Simulation summary

crystal  space group  functional  remark  result
lead hexafluorozirconate  Pmma  DFT-HSE06  -  calculated band gap 5.78 eV
Mn7Co3Ga2C2  I4/mmm  DFT-r2SCAN  -  net magnetic moment 1.46 μB per atom
Li4ZrS4  C2/m  DFT-r2SCAN  the crystal is unstable  energy given off on taking up O2 5.72 eV per molecule
BaSiN2  Cmce  DFT-PBE  -  formation energy -1.13 eV per atom